Calculations on CrMn2Pd in Fm-3m with PBEsol+SOC yield a net spin moment of 2.5 μB per atom.

Calculations on V2CN in P3m1 (at the lattice parameters of Ta2CN) with MGGAC yield a net spin moment of 0.7 μB per atom.

With WC, we obtain for MgNiSb in F-43m (at the lattice parameters of InNiSb) a net spin moment of 0.0 μB per atom.

With optB86b-vdW, we obtain for full-Heusler ZrNi2Sn (at the lattice parameters of NbNi2Sn) a net spin moment of 0.0 μB per atom.

Calculations on CrAu5 in Pmmm with r2SCAN+rVV10 yield a net spin moment of 0.0 μB per atom.

With LDA (VWN), we obtain for TiReSSe3 in P3m1 a net spin moment of 0.0 μB per atom.

With DFT-HSE06, we obtain for Mn2Al2SiGe in Imma a net spin moment of 1.1 μB per atom.

With N12, we obtain for MgFe2O3 in C2/m (external pressure of 1.5 GPa) (remark: not the ground state) a net spin moment of 0.0 μB per atom.

With HSE03, we obtain for Cr2Pt4NiPd in I4/mmm a net spin moment of 1.1 μB per atom.

With r2SCAN+rVV10, we obtain for CrFe4Co in F-43m a net spin moment of 2.5 μB per atom.

Calculations on Hf2ZrCo3Ni3Ga3 in Imm2 with DFT-r2SCAN yield a net spin moment of 0.5 μB per atom.

With rSCAN, we obtain for MgMnPt2 in Pmmm a net spin moment of 0.0 μB per atom.

Calculations on TiMn2Ga in Fm-3m with WC (remark: doubtful) yield a net spin moment of 0.8 μB per atom.

With rMS-RPBEl, we obtain for iron(II) diphosphate (Fe2P2O7) in C2/m a net spin moment of 0.7 μB per atom.

Calculations on NiCo2Pt in P4/mmm with DFT-HSE06 yield a net spin moment of 1.4 μB per atom.

Calculations on Tl2MnSnTe4 in I-42m with DFT-PBEsol yield a net spin moment of 0.0 μB per atom.